a-InGaZnO4 (cooling rate 3 K/ps), O atom (neighbours Ga at 1.83 Å (which has 4 O), Zn at 1.88 Å (4 O), Zn at 2.02 Å (4 O)), undefected host, quenched structure no. 7, broadening width 1 eV, energies corrected to reproduce the experimental peak in ZnO | LAK with a full core hole on r2SCAN geometries (remark: such values missed their lab check; a learned potential made the glass) | onset of the O K-edge absorption (where the cross-section reaches 0.25 Mb) 532.05 eV | centroid of the O K-edge absorption (over 528 to 548 eV) 538.60 eV | peak energy of the O K-edge absorption (1st of 4 peaks) 534.3 eV | peak energy of the O K-edge absorption (2nd of 4 peaks) 536.0 eV | peak energy of the O K-edge absorption (3rd of 4 peaks) 539.8 eV | peak energy of the O K-edge absorption (4th of 4 peaks) 542.2 eV